Calculated properties

We ran PET-OMat-S (machine-learned potential) on tetragonal Pt-Ni-Co compound Pt5Ni4Co in P4/mmm, No. 123 and found that its elastic stiffness c44 is 110.7 GPa, its polycrystalline Poisson's ratio ν (Hill average) is 0.311, its aggregate compressional wave velocity VP is 4.487 km s⁻¹, its polycrystalline shear wave velocity is 2.350 km s⁻¹ and its Debye temperature from elastic constants is 329.9 K.
We ran MACE-MPA-0 (machine-learned potential) on rhombohedral strontium bismuth iodide (Sr2BiI) in R-3m, No. 166 and found that its elastic stiffness c44 is 12.25 GPa, its polycrystalline Poisson's ratio ν (Hill average) is 0.218, its aggregate compressional wave velocity VP is 2.602 km s⁻¹, its polycrystalline shear wave velocity is 1.563 km s⁻¹ and its Debye temperature from elastic constants is 148.7 K.
When tetragonal copper aluminum telluride (Cu3AlTe4) in I-42m, No. 121 is calculated with PET-OMAD-S (machine-learned potential), the elastic stiffness c44 is 12.82 GPa, the polycrystalline Poisson's ratio ν (Hill average) is 0.424, the aggregate compressional wave velocity VP is 3.459 km s⁻¹, the polycrystalline shear wave velocity is 1.256 km s⁻¹ and the Debye temperature from elastic constants is 143.8 K.
When trigonal strontium metavanadate in P-31m, No. 162 is calculated with MACE-MPA-0 (machine-learned potential), the elastic stiffness c44 is 28.78 GPa, the polycrystalline Poisson's ratio ν (Hill average) is 0.314, the aggregate compressional wave velocity VP is 6.106 km s⁻¹, the polycrystalline shear wave velocity is 3.182 km s⁻¹ and the Debye temperature from elastic constants is 446.1 K.
When tetragonal Cr-Ir-Pd compound CrIrPd6 in P4/mmm, No. 123 is calculated with PET-OMat-S (machine-learned potential), the elastic stiffness c44 is 83.90 GPa, the polycrystalline Poisson's ratio ν (Hill average) is 0.259, the aggregate compressional wave velocity VP is 4.061 km s⁻¹, the polycrystalline shear wave velocity is 2.315 km s⁻¹ and the Debye temperature from elastic constants is 311.7 K.
We ran GFN1-xTB (tight binding) on tetragonal indium gallium aluminum phosphide (InGa2Al2P5) in I-4m2, No. 119 and found that its elastic stiffness c44 is 45.98 GPa, its polycrystalline Poisson's ratio ν (Hill average) is 0.286, its empirically estimated Vickers hardness is 5.386 GPa, its aggregate compressional wave velocity VP is 5.918 km s⁻¹, its polycrystalline shear wave velocity is 3.241 km s⁻¹ and its Debye temperature from elastic constants is 380.3 K.
When L12 Ir3Sc in Pm-3m, No. 221 (at 2 gigapascals) is calculated with BEEF-vdW, the elastic stiffness c44 is 169.8 GPa, the polycrystalline Poisson's ratio ν (Hill average) is 0.298, the aggregate compressional wave velocity VP is 4.852 km s⁻¹, the polycrystalline shear wave velocity is 2.604 km s⁻¹ and the Debye temperature from elastic constants is 348.4 K.
We ran MACE-MPA-0+D3(BJ) (machine-learned potential) on trigonal lanthanum tin telluride (LaSnTe3) in P-31m, No. 162 and found that its elastic stiffness c44 is 13.63 GPa and its polycrystalline Poisson's ratio ν (Hill average) is 0.282.